Calculated properties

O-site vacancy in a low-density amorphous InGaZnO$_4$ model (4.75 g/cm³), number of atoms: 168, sample index: 6
functional: HSE06 (relaxed in HSE06) + transition-state theory with r²SCAN prefactors
remark: a learned potential made the glass; not checked against measurements
log10 of the defect's diffusivity in cm²/s (at 100 °C, Fermi level at the conduction band minimum, with trapping at charge 0): -29.7
log10 of the defect's diffusivity in cm²/s (at 200 °C, Fermi level at the conduction band minimum, with trapping at charge 0): -23.4
log10 of the defect's diffusivity in cm²/s (at 300 °C, Fermi level at the conduction band minimum, with trapping at charge 0): -19.3
log10 of the defect's diffusivity in cm²/s (at 400 °C, Fermi level at the conduction band minimum, with trapping at charge 0): -16.4